The (001) facet of ZrAg4 (space group Immm) (film thickness 21.8 Å) was studied in EAM (force field), where its E_surf equals 0.9 J/m^2. Within HSEsol, the (11-20) facet of ordered Cd0.25Hg0.5Zn0.25S (space group P3m1) (film thickness 4.0 Å) is found to have an ionization potential (IP) of 6.4 eV. The (010) facet of ordered Hf0.5ZrTi0.5N (space group Amm2) (film thickness 15.2 Å) was studied in mBEEF, where its density of states within about 0.2 eV of the Fermi energy equals 0.679 states/eV per atom. The (110) facet of V2MoPd (space group P4/mmm) (film thickness 8.7 Å) was studied in HSE12s+SOC (remark: doubtful: it includes the strain energy of another functional's geometry), where its E_surf equals 2.1 J/m^2.